Calculated properties

amorphous InGaZnO4, O atom (bonded to 1 Ga and 3 Zn; 2.87 Å from the defect) at an O vacancy holding two H (charge 0; as two H on metals; the missing O was bonded to 1 In, 1 Ga and 1 Zn; nearest metals Ga at 1.8 Å, Zn at 2.2 Å, In at 2.3 Å, Zn at 2.8 Å and Ga at 3.6 Å) | r²SCAN (remark: not checked against measurements; a learned potential made the glass; includes a lasting rearrangement of the glass; with the core hole its sign may differ) | initial-state O 1s binding-energy shift (relative to its element's mean in the defect-free film) 0.18 eV | initial-state O 1s binding-energy shift (relative to the same atom without the defect) -0.09 eV